Simulation summary

compound	symmetry	case	method	result
HgZnTe2	R-3m	-	DFT-LDA	density of states within about 0.2 eV of the Fermi level 0.528 states/eV per atom; mean Fermi velocity 6.467 10⁵ m/s
Hf2TiC2N	P3m1	-	PET-MAD-S 1.6 (machine-learned potential)	shear modulus (Hill average) 173.3 GPa; Young's modulus (Hill average) 416.9 GPa; elastic constant C11 463.0 GPa; elastic constant C12 121.7 GPa; elastic constant C13 125.2 GPa; elastic constant C33 435.8 GPa
B2 ScRu	Pm-3m	at 8 GPa	DFT (PBE)	density of states within about 0.2 eV of the Fermi level 0.877 states/eV per atom; mean Fermi velocity 5.335 10⁵ m/s
YGaAlN3	Cm	-	DFT (PBE)	electron effective mass 0.69 electron masses
SnSi5Ge6	Pm	-0.8% uniaxial deformation along [100]	DFT (PBE)	hole mass (harmonic mean over directions) 0.107 m_e; energy relative to the unstrained cell 0.636 meV/atom; uniaxial stress, positive in tension -1.015 GPa
MnFe3	C2/m	P = 2 GPa	r2SCAN meta-GGA	density of states within about 0.2 eV of the Fermi level 0.793 states/eV per atom; mean Fermi velocity 3.516 10⁵ m/s; spin polarisation near the Fermi level -52.92 %; largest spin moment on one atom 3.147 μB
WMo3N4	P63mc	(0001)-plane biaxial strain: -2%	WC	density of states within about 0.4 eV of the Fermi level 0.407 states/eV per atom
TiSeTe	-	2D slab	DFT (PBE)	electron affinity 5.14 eV